Simulation summary

GeSi11 (Cm), +3.6% biaxial strain in the (001) plane
functional: GFN1-xTB (tight binding)
remark: doubtful: the gap is so narrow that the bands may be inverted
direction-averaged hole mass mh (harmonic mean): 0.293 mₑ